DFT results

[r²SCAN] Nb-W compound Nb3W13 [Amm2]: (ρλ)_max (worst transport axis) = 11.6 ×10⁻¹⁶ Ω m²
[r2SCAN+U shifted to the HSE06 gap] Li4GeV2SiO10 [P-4m2]: refractive index in the long-wavelength limit = 1.81, high-frequency dielectric constant ε∞ = 3.27, refractive index at 589 nm = 1.84, Δn(λ → ∞) = 0.114, double refraction for 589 nm light = 0.120, constringence = 44
[r2SCAN+U] LiIn2CrCl6 (lithium indium chromium chloride) [Fm-3m]: dNN(Cr–Cl) = 2.36 angstrom, dNN(Li–Cl) = 2.55 angstrom, dNN(In–Cl) = 3.47 angstrom
[r²SCAN] LaAlH6 (lanthanum aluminum hydride) [R-3m]: shear modulus = 47.3 GPa, Young's modulus = 116 GPa, Poisson's coefficient ν = 0.22, density ρ = 3.69 g/cm3, bulk modulus = 67.3 GPa, universal anisotropy factor AU = 1.3